Crystal & Case & Method & Remark & Adsorption energy E_ads before reaction (negative = exothermic) [eV] \\
\hline
amorphous SiO₂ with 1.4 × 10¹⁴ free OH groups/cm² & etch step (*O)3Si(OH) + HCl(g) → (*O)3SiCl + H2O(g) (HCl replacing OH), reaction site: Si, initial bonds to O: 1.62, 1.64, 1.64 and 1.66 Å, bond broken: 1.62 Å, cell area: 1.45 nm² & rev-vdW-DF2//r2SCAN+rVV10 & not checked against measurements; one patch of a glass that a learned potential made; one site of one small amorphous model; the surface is metastable, as it has a lower form & -0.47 \\